Computed values

When amorphous Ca0.1Be0.9O on top of 4H-SiC is calculated with DFT-r2SCAN (remark: a learned potential made the glass), the insulator density is 2.391 g/cc and the high-frequency dielectric constant of the insulator is 2.646.

When Sc3InN (100) [Pm-3m] on top of rhenium (10-10) [P63/mmc] is calculated with r2SCAN+rVV10, the work of separation per unit area is 3.60 J/m2, the shortest distance across the interface is 2.07 Å and the contact potential difference V_CPD is -1.42 eV.

When Cmcm Pd3S(001) on R3m Sb2TeSe2(0001) is calculated with r2SCAN+rVV10, the shortest distance across the interface is 2.62 Å.

We ran r2SCAN+rVV10 on CoSn (10-10) [P6/mmm] on top of silver gallium selenide (110) [I-42d] and found that its shortest distance across the interface is 2.30 Å and its interfacial dipole shift is -0.59 eV.

We ran r2SCAN+rVV10 on tungsten disilicide (101) [I4/mmm] on top of manganese dioxide (110) [P42/mnm] and found that its shortest distance across the interface is 1.64 Å and its interfacial dipole shift is -1.91 eV.

We ran r2SCAN with HSE06 band edges on ZrOs on diamond (110) (remark: this method failed its lab check) and found that its n-SBH is 4.29 eV and its p-SBH is 1.01 eV.

We ran r2SCAN with hybrid band edges on amorphous Zn0.7Hf0.3O1.3 on top of 4H-SiC (remark: a learned potential made the glass; this method failed a lab check: barrier for electrons) and found that its conduction band offset (Zn0.7Hf0.3O1.3 relative to 4H-SiC) is -0.651 eV.

When titanium nitride (110)/monolayer MoSSe (Se side down) is calculated with r2SCAN+rVV10, the unrelaxed W_sep is 1.138 J/m2, the interlayer spacing at the contact is 2.626 Å, the contact work function is 3.063 eV and the change in vacuum level upon adsorption of the 2D material is 1.783 eV.

We ran r2SCAN+rVV10 on tin telluride (100) [Fm-3m] on top of aluminum tantalate (001) [Pbcn] and found that its work of separation per unit area is 0.46 J/m2, its shortest distance across the interface is 2.40 Å and its interfacial dipole shift is -0.31 eV.

We ran r2SCAN+rVV10 with HSE06 band edges on Fd-3m Ca2Nb2O7(110) on Fd-3m La2Zr2O7(110) and found that its valence band lineup (Ca2Nb2O7 measured from La2Zr2O7) is 1.55 eV and its conduction band lineup (Ca2Nb2O7 measured from La2Zr2O7) is -1.07 eV.

We ran r2SCAN+rVV10 with HSE06 band edges on the Ca3BiN (110) [Pm-3m]/lanthanum yttrium oxide (100) [Pnma] interface and found that its valence band lineup (Ca3BiN measured from LaYO3) is 4.58 eV and its conduction band lineup (Ca3BiN measured from LaYO3) is -1.07 eV.

We ran r2SCAN+rVV10 with HSE06 band edges on the lithium zinc nitride (110) [F-43m]/cadmium selenide (110) [F-43m] interface and found that its valence band lineup (LiZnN measured from CdSe) is 0.30 eV and its conduction band lineup (LiZnN measured from CdSe) is 0.81 eV.

We ran r2SCAN+rVV10 on InGaP2 (112) [P-4m2] [zincblende (110)] on top of AlInAs2 (100) [P-4m2] [zincblende (110)], lattice match 4 and found that its work of separation per unit interface area is 1.82 J/m2, its minimum film–substrate interatomic distance is 2.38 Å and its potential step due to the interface dipole is -0.04 eV.

When SrMg2As2 (0001) [P-3m1] on top of BaAgP (0001) [P63/mmc] is calculated with r2SCAN+rVV10, the work of separation per unit area is 1.23 J/m2, the shortest distance across the interface is 2.57 Å and the interfacial dipole shift is 1.71 eV.

We ran a dielectric-dependent hybrid with spin–orbit coupling on the lanthanum indate/barium zirconate heterojunction, (001) orientation, at the in-plane lattice constant of BaZrO3 and found that its valence band lineup (LaInO3 measured from BaZrO3) is 0.288 eV, its computed bandgap of LaInO3 is 4.639 eV and its computed bandgap of BaZrO3 is 5.163 eV.

We ran r2SCAN+rVV10 on indium antimonide (110) [F-43m] on top of InGaSb2 (100) [P-4m2] [zincblende (110)] and found that its work of separation per unit interface area is 1.18 J/m2, its minimum film–substrate interatomic distance is 2.65 Å and its potential step due to the interface dipole is -0.15 eV.

When lead bromide (100) [Pnma] on top of dicalcium silicide (100) [Pnma] is calculated with r2SCAN+rVV10, the work of separation per unit area is 1.15 J/m2, the shortest distance across the interface is 2.82 Å and the interfacial dipole shift is 2.59 eV.

We ran r2SCAN+rVV10 on InGaN2 (100) [Pmc21] [wurtzite (11-20)] on top of zinc phosphide (001) [P42/nmc] and found that its work of separation per unit area is 1.37 J/m2, its shortest distance across the interface is 1.73 Å and its interfacial dipole shift is -0.06 eV.

When rhodium (111)/Ca-terminated calcium titanate (010) (orthorhombic perovskite type) is calculated with r2SCAN+rVV10, the metal–substrate distance is 2.34 Å.

We ran r2SCAN+rVV10 with HSE06 band edges on the cadmium sulfide (11-20) [P63mc]/copper indium sulfide (101) [I-42d] interface (remark: this method missed its lab check) and found that its valence band lineup (CdS measured from CuInS2) is -0.90 eV and its conduction band lineup (CdS measured from CuInS2) is 0.10 eV. Measurements on the interface of CdS with CuInS2 find a valence band offset of 0.6 eV (in size, core-level XPS).

When amorphous Ta0.8Mg0.2O2.2 on GaN is calculated with DFT-r2SCAN (remark: a learned potential made the glass), the insulator density is 6.544 g/cc and the high-frequency dielectric constant of the insulator is 3.766.

We ran r2SCAN+rVV10 on I-42d SiO2(001) on Im-3m Nb(100) (remark: an idealized interface; this method failed its lab check) and found that its clamped-ion interfacial 1/C is -5.1 m²/F and its extra SiO₂-equivalent thickness with electronic screening only is -1.8 Å.

We ran DFT-r2SCAN on NiSi2(111)/Si(111) interface (type B) with Pt substituted for Ni (1.95×10¹⁴ per cm²) (remark: an idealized interface; this method failed its lab check) and found that its ΦBn is 0.66 eV and its Schottky barrier height to p-type material, φBp is 0.12 eV.

We ran r2SCAN+rVV10 on Ni3Sn4 (001) [C2/m] on top of zirconium trisulfide (001) [P21/m] (remark: this method failed a lab check: work of separation) and found that its work of separation per unit area is 0.73 J/m2.

When erbium on boron arsenide (001) is calculated with r2SCAN with HSE06 band edges (remark: this method failed a lab check: a barrier's change between two contacts on one III–V crystal; this method failed a lab check: a barrier's change between two nitrides or other such compounds on Si or Ge; 4f levels left out), the n-SBH is 1.05 eV and the p-SBH is 0.71 eV.

We ran r2SCAN with HSE06 band edges on a film of Ni3Mn on amorphous hafnium oxide (remark: a learned potential made the glass; doubtful) and found that its p-SBH is 3.581 eV.

We ran r2SCAN+rVV10 with dielectric-dependent hybrid r2SCAN band edges on the silicon (110) [Fd-3m]/Ga2AsP (100) [P-4m2] [zincblende (110)] interface (remark: not checked against measurements) and found that its valence band lineup (Si measured from Ga2AsP) is 0.04 eV and its conduction band lineup (Si measured from Ga2AsP) is -0.69 eV.

We ran r2SCAN+rVV10 on niobium gallium carbide (10-10) [P63/mmc] on top of InGaSb2 (100) [P-4m2] [zincblende (110)] and found that its shortest distance across the interface is 2.69 Å and its interfacial dipole shift is -0.18 eV.

When the beryllium telluride (110) [F-43m]/AlGaAs2 (112) [P-4m2] [zincblende (110)] interface, lattice match 2 is calculated with r2SCAN+rVV10 with HSE06 band edges (remark: not checked against measurements), the valence band lineup (BeTe measured from AlGaAs2) is -0.07 eV and the conduction band lineup (BeTe measured from AlGaAs2) is 0.56 eV.

We ran DFT-HSE06 on the gallium antimonide (110) [F-43m]/cadmium selenide (110) [F-43m] interface and found that its valence band lineup (GaSb measured from CdSe) is 1.48 eV.

We ran r2SCAN with HSE06 band edges on rhenium monosilicide on SiGe (001) and found that its n-SBH is 0.96 eV and its p-SBH is 0.08 eV.

When ZrSi2 on Si(110), with segregated Te is calculated with r2SCAN with HSE06 band edges (remark: this method failed its lab check), the n-SBH is 0.40 eV and the p-SBH is 0.72 eV.